Calculated properties

Task: estimate the optB86b-vdW on r²SCAN geometries result for an Au-for-N substitution in tantalum mononitride (TaN) (space group P$\bar{6}$2m, No. 189) (Δμ$_i$ ≤ 0 and vacancy E$_f$ ≥ 0 as the only bounds on the rich limits, no limits from other compounds) (remark: not checked against measurements; may not be converged with the cell's size).
Answer: solution energy (Ta-rich, Au from bulk Au) 6.73 eV and solution energy (N-rich, Au from bulk Au) 9.41 eV